According to r²SCAN, ScSbGa2O6 (Pcc2) (remark: doubtful: the cell and its end members may not have kept one structure) has an energy of mixing from ScGaO3 and SbGaO3 in the Pcca structure of 23.77 meV/atom.